| Formula | Symmetry | Case | Functional | Remark | Result |
|---|---|---|---|---|---|
| Rb<sub>2</sub>ZnCl<sub>2</sub>Br<sub>2</sub> | I4/mmm | - | LDA+U | - | directional harmonic mean hole mass ⟨1/m<sub>h</sub>*⟩⁻¹ 1.833 m_0 |
| Na2H2S | C2/c | - | DFT (PBEsol) | - | volume 14 Å^3/atom |
| Bi<sub>2</sub>Br<sub>4</sub>ICl | Cm | - | DFT-LDA | - | electron effective mass 0.59 m_0 |
| CaMg<sub>3</sub>Se<sub>4</sub> | Cm | at a pressure of 3 GPa | DFT-LDA | - | volume 24 Å^3/atom |
| LiYS<sub>2</sub> | I4<sub>1</sub>/amd | -1.6% (001) biaxial strain | DFT (PBEsol) | - | calculated lowest direct bandgap 1.804 eV |
| Mg2HgZn3Se6 | P3m1 | - | r2SCAN meta-GGA | - | directional harmonic mean hole mass ⟨1/m<sub>h</sub>*⟩⁻¹ 0.375 m_0 |
| Nb2Al | I4/mmm | - | r2SCAN meta-GGA | - | electronic density of states near the Fermi level (within about 0.2 eV) 1.018 states/eV per atom; mean Fermi speed 2.826 10⁵ m/s |
| alpha-Ta<sub>2</sub>C | P-3m1 | -0.8% (11-20) biaxial strain | HSE06 hybrid DFT | doubtful | mean Fermi speed 4.844 10⁵ m/s |